Simulation summary

With MACE-MPA-0 (machine-learned potential), we obtain for Hf₃NbC₂N₂ (#99) an elastic stiffness constant C44 of 129.9 GPa, a polycrystalline Poisson's ratio ν (Hill average) of 0.263, a v_L (polycrystal) of 6.332 km s⁻¹, an isotropic aggregate V_S of 3.589 km s⁻¹ and a θ_D from elastic constants of 520.5 K.
With HSE, we obtain for ScNi₄Au (#216) (+3.6% strain applied along the [111] axis) a volume per atom of 13.1 Å3/atom.